DFT results

Compound & Case & Method & Calculated band gap of the thin slab before the reaction step (surface states included) [eV] & Highest occupied level of the slab relative to the vacuum level before the reaction [eV] & Slab ε$_{LUMO}$ referenced to the vacuum level (before reaction) [eV] & Calculated energy gap of the thin slab including surface states at the reaction's saddle point [eV] & Calculated thin-slab band gap including surface states after the reaction and removal of any gaseous product [eV] & E$_{HOMO}$ (slab, vs. vacuum, after reaction, any gas product removed) [eV] \\
\hline
monoclinic HfO$_{2}$(001) hydroxylated to 7.6 bridging OH/nm² & reaction O-H* + O-InMe2* → (O)2InMe* + CH4 (later ligand exchange; following O-H* + InMe3 → O-InMe2* + CH4; the grafted In is bonded to two O of the surface), lateral cell size 1.06 nm² & HSE06-D3(BJ)//r²SCAN+rVV10 & 4.78 & -6.63 & -1.85 & 5.35 & 5.79 & -7.21 \\